Calculated properties

Within DFT-LDA, rocksalt scandium monophosphide (space group Fm3̄m, cubic) is found to have a bulk modulus of 110 GPa. tetragonal FrRbK₂OCl₂ (space group I4mm, tetragonal) was studied in PET-MAD-S 1.6 (machine-learned potential), where its lowest optical phonon at the zone centre (negative if imaginary) equals 36.14 cm⁻¹. orthorhombic CaLa₂AgAl₃Ge₂ (space group Amm2, orthorhombic) was studied in PET-OMat-S (machine-learned potential), where its bulk modulus equals 63 GPa. Within r2SCAN meta-GGA, cubic Ca₃NF₃ (space group Pm3̄m, cubic) is found to have a lowest optical phonon at the zone centre (negative if imaginary) of 138.1 cm⁻¹, a mean lattice thermal conductivity at 300 K of 14.05 W/(m K) and a mean lattice thermal conductivity at 300 K with a single isotope of each element of 14.19 W/(m K). Within HISS, rhombohedral Ce₂TiAlO₆ (space group R3̄, rhombohedral) is found to have a net moment of 0.30 μB per atom. Within HSE06 hybrid DFT, monoclinic Pb₂MgSnSe₄ (space group P2/m, monoclinic) is found to have an energy of formation of -0.71 eV per atom. tetragonal Sc₃Pd₂Zn (space group P4/mmm, tetragonal) was studied in DFT (PBEsol), where its energy of formation equals -0.73 eV per atom. Li2InGaSe4 (space group I-4) was studied in DD-r²SCANH, where its computed smallest direct gap equals 3.424 eV.